Compound & Case & Theory & Remark & Result \\
\hline
non-crystalline HfSiO₄ & reaction Hf-O + HBr → Hf-Br + H-O of one molecule with one Hf-O bond, at one 2.02 Å bond picked as typical, with the attacked Hf bonded to 6 O, and the leaving O to 3 Hf at angles of 113° and 147° to the bond & PBE0-D3(BJ) on r2SCAN+rVV10 geometries & the same calculation in r2SCAN+rVV10 missed its lab check on reaction energies; a learned potential made the glass; other bonds change too; the search is unsure in glasses with a metal; the molecule splits at another bond first; the attacked bond doesn't fully break & reaction energy relative to the gas-phase molecule and the pristine glass (negative = exothermic) 0.71 eV \\
hydroxylated monoclinic HfO2(001), with 7.6 bridging OH per nm² & reaction O-H* + O-SiH(NMe2)2* → (O)2SiH(NMe2)* + HNMe2 (later ligand exchange; following O-H* + SiH(NMe2)3 → O-SiH(NMe2)2* + HNMe2; the grafted Si is bonded to one O of the surface), 1.06 nm² cell & RPBE//r2SCAN+rVV10 & not checked against measurements; the by-product is still bonded & energy change to the adsorbed products, before desorption 0.66 eV; desorption energy of the gaseous byproduct -0.53 eV \\